First-principles data

At the DFT-LDA level, neutral sulfur on the selenium site (site 1 of 2) in monoclinic Pb7S4Se3 in C2/m, #12 (42-atom cell) shows a calculated gap between the highest occupied and lowest unoccupied levels of 0.000 eV.